Relaxed structures from a DFT study of a free-standing (010) film of 2 cation layers cut from polar orthorhombic (Pca21) Hf0.5Zr0.5O2; polar axis c, Hf and Zr in alternate planes, in-plane lattice relaxed, with areas as cut, bare

They can include metastable forms, forms that only their symmetry keeps from distorting, and reference structures, such as a clean host or a free molecule. Many lattices were held, and may come from another functional. Learned potentials proposed many of the starting structures, and made any amorphous part.

A film (2 Hf, 8 O and 2 Zr atoms), relaxed in r2SCAN+rVV10 with the lattice free:
12
Lattice="5.3398 0.0101 0 -0.0095 5.1812 0 0 0 18.2" pbc="T T F"
O 5.041 0.983 7.005
O 2.357 1.57 7
Zr 3.928 2.189 8.01
Hf 1.26 0.389 8.09
O 2.523 3.947 8.658
O 5.224 3.855 8.662
O 2.715 1.259 9.538
O 0.076 1.352 9.542
Hf 1.343 2.98 10.11
Zr 4.008 4.78 10.19
O 2.9 3.57 11.195
O 0.241 4.157 11.2
